Sc2BeB2C in P-6m2 by r2SCAN meta-GGA → formation energy -0.72 eV/atom
CdRb₂Ge₄ in Imm2 by r2SCAN+rVV10 → formation energy -0.12 eV/atom
SnAgRh₂ in Fm-3m by r2SCAN meta-GGA → formation energy -0.25 eV/atom
K2SnGeSb2 in R3m by r2SCAN+rVV10 → formation energy -0.37 eV/atom
WTiB₂O₈ in I-4 by r2SCAN meta-GGA → formation energy -2.42 eV/atom
Mg2AgZn3 in P63/mmc by r2SCAN meta-GGA → formation energy -0.17 eV/atom
Cu₂CaLi₂P₂ in R-3m by HSE06 hybrid DFT → formation energy -0.79 eV/atom
Pd₃La₇ in P6₃mc by r2SCAN meta-GGA → formation energy -0.53 eV/atom
Zr₃Hf₂Si₃B in P6₃/mcm by r2SCAN meta-GGA → formation energy -0.85 eV/atom
Ir₂PtSrO₆ in Cmmm by r2SCAN meta-GGA → formation energy -1.30 eV/atom
Sr4GeP4 in P-43n by r2SCAN+rVV10 → formation energy -1.16 eV/atom
Ba3HgTe2F4 in I-4m2 by rev-vdW-DF2 → formation energy -2.81 eV/atom
AgI₃ in Cm by r2SCAN+rVV10 → formation energy -0.11 eV/atom
Cu₃TaMg₂P₄ in P-42m by DFT-LDA → formation energy -0.37 eV/atom
Li₂Sb in Pmmn by DFT (PBEsol) → formation energy -0.59 eV/atom
Ca2LaN2 in P-3m1 by r2SCAN meta-GGA → formation energy -1.13 eV/atom
InTiS2 in R-3m by r2SCAN meta-GGA → formation energy -1.19 eV/atom
VHfSi in I4/mmm by r2SCAN meta-GGA → formation energy -0.76 eV/atom
Au₇Rb₃ in Cmmm by DFT (PBEsol) → formation energy -0.20 eV/atom
NaMgSb in P4/nmm by rev-vdW-DF2 → formation energy -0.54 eV/atom
CuSi₂P₂ in P1 by r2SCAN meta-GGA → formation energy -0.15 eV/atom
CrTe₂I in Cmcm by r2SCAN+rVV10 → formation energy -0.39 eV/atom
CuPdLaSi₂ in I-4m2 by DFT-LDA → formation energy -0.81 eV/atom
thorium trichloride in P6₃/m by r2SCAN meta-GGA → formation energy -2.30 eV/atom
Sr2MgP2 in Ibam by r2SCAN+rVV10 → formation energy -1.21 eV/atom
strontium fluoroiodide in P6₃/mmc by r2SCAN meta-GGA → formation energy -3.07 eV/atom
Al₃Pd₂La in P6/mmm by r2SCAN meta-GGA → formation energy -0.87 eV/atom
strontium yttrium tantalate in I4/m by HSE06 hybrid DFT → formation energy -3.27 eV/atom
Pt₃Ge in I4/mcm by r2SCAN meta-GGA → formation energy -0.31 eV/atom
Ta₂SrN₄ in P2/c by r2SCAN+rVV10 → formation energy -1.36 eV/atom
Na₇As₃H₂ in I4/mmm by DFT (PBEsol) → formation energy -0.30 eV/atom
Rh₃YSi₂ in Imma by r2SCAN+rVV10 → formation energy -1.13 eV/atom